Crystal	Space group	Theory	Remark	Result	observed
orthorhombic YNiO₃	-	r2SCAN	-	maximum local magnetic moment 0.94 μB; μ_0M_s 0.22 T; Fermi-level spin polarization magnitude 100 %; FM stabilisation energy against the most favourable competing order 27 meV per magnetic atom	YNiO3 (monoclinic perovskite, P21/c): ordered moment = 1.4 μB (for Ni, Ni2+ site of charge-disproportionated structure)
Na₂Mn₅O₁₀ (sodium manganese oxide)	C2/m	r2SCAN+U	-	maximum local magnetic moment 3.29 μB; μ_0M_s 0.30 T; FM stabilisation energy against the most favourable competing order -19 meV per magnetic atom	-
Ni2V2O7	C2/m	r2SCAN+U	-	maximum local magnetic moment 1.70 μB; μ_0M_s 0.00 T; FM stabilisation energy against the most favourable competing order -1.3 meV per magnetic atom	-
RbFeF₅ (rubidium iron fluoride)	P4/m	r2SCAN+U	-	maximum local magnetic moment 3.26 μB; μ_0M_s 0.00 T; FM stabilisation energy against the most favourable competing order -93 meV per magnetic atom	-
NdO2	Pa-3	PBE	4f moments left out	maximum local magnetic moment 0.49 μB; μ_0M_s 0.24 T; FM stabilisation energy against the most favourable competing order 6 meV per magnetic atom	-
Y2Mn3Ru	R-3m	r2SCAN	the magnetic order is undecided	maximum local magnetic moment 3.67 μB; μ_0M_s 0.00 T; Fermi-level spin polarization magnitude 0.0 %; FM stabilisation energy against the most favourable competing order -238 meV per magnetic atom	-
LaCrO3	Pnma	HSE06	-	maximum local magnetic moment 2.40 μB; μ_0M_s 0.00 T; FM stabilisation energy against the most favourable competing order -62 meV per magnetic atom	ordered moment = 2.8 μB (perovskite, for Cr)
Ca2VO4	P42/ncm	r2SCAN+U	-	maximum local magnetic moment 0.76 μB; μ_0M_s 0.00 T; FM stabilisation energy against the most favourable competing order -40 meV per magnetic atom	-
Fe₅O₈ (iron oxide)	F-43m	r2SCAN	the magnetic order is undecided	maximum local magnetic moment 3.72 μB; μ_0M_s 0.32 T; Fermi-level spin polarization magnitude 77 %; FM stabilisation energy against the most favourable competing order -203 meV per magnetic atom	-
Ca₃LaMn₃O₉ (calcium lanthanum manganese oxide)	P1	r2SCAN+U	-	maximum local magnetic moment 4.01 μB; μ_0M_s 0.00 T; FM stabilisation energy against the most favourable competing order -77 meV per magnetic atom	-
Cs₂BaVI₆ (cesium barium vanadium iodide)	P2₁/c	PBE	-	maximum local magnetic moment 2.63 μB; μ_0M_s 0.00 T; FM stabilisation energy against the most favourable competing order -1 meV per magnetic atom	-
BaCaCo₂O₅ (barium calcium cobalt oxide)	P4/nbm	r2SCAN+U+rVV10	-	maximum local magnetic moment 2.73 μB; μ_0M_s 0.00 T	-